DD-r²SCAN run on α-quartz SiO2 (space group P3221, no. 154), B-for-Si substitution paired with a F-for-O substitution, ground-state configuration in each charge state (remark: not checked against measurements) finished: Ω_rel at q = 0 = -6.7 Å^3, dE_f/dε for biaxial strain in the (001) plane, tension positive, q = 0 = 33 meV/%, strain sensitivity of the defect formation energy under [100] uniaxial tensile stress, signed minimum over orientations (q = 0) = -1 meV/%, strain derivative of the defect formation energy for uniaxial stress along [100] (tensile strain positive), charge state 0, maximum over defect orientations = 41 meV/%